Calculated properties

Compound  Case  Functional  Remark  IE of occupied level 13, numbered from the top with degenerate levels merged [eV]  IE of occupied level 14, numbered from the top with degenerate levels merged [eV]  IE of occupied level 15, numbered from the top with degenerate levels merged [eV]
gaseous MoMeF  name: fluoro(methyl)molybdenum  G0W0@ωB97X-D3(BJ)//ωB97X-D3(BJ)  not checked against measurements  14.7  21.8  34.4